Calculated properties

Q: What does ωB97M-V/SMD//B3LYP-D4 give for aqueous Sc(OH)2(H2O)-OSi(OH)3 (before any attack on the bond shown by the dash)?
A: The Wiberg bond index of the Sc–O bond to the leaving group is 0.64, the net atomic charge of the scandium centre from intrinsic atomic orbitals is 1.48 e, the partial charge on the leaving oxygen from intrinsic atomic orbital analysis is -1.02 e, the E(HOMO) is -10.788 eV and the orbital energy of the possibly diffuse LUMO is 0.459 eV.

Q: What does ωB97M-V/SMD//B3LYP-D4 give for the second transition state in the aqueous cleavage of the Sc-O bond of Sc(OH)2(H2O)-OSc(OH)2(H2O) (a cluster model of Sc2O3) by F⁻ (3 further explicit waters, etchant at 1 mol/L, a path on which the metal first binds the new group; at this point: Sc-O breaks and H transfer)?
A: The Wiberg bond index of the Sc–O bond to the leaving group is 0.13, the net atomic charge of the scandium centre from intrinsic atomic orbitals is 1.38 e and the partial charge on the leaving oxygen from intrinsic atomic orbital analysis is -0.79 e.